| Formula | Symmetry | Case | Theory | Transition level above valence band (0/-1) [eV] | Transition level below conduction band (0/-1) [eV] |
|---|---|---|---|---|---|
| ZnCuAgSiTe4 | I-4 | V_Si center | HSE06 | 0.46 | 0.53 |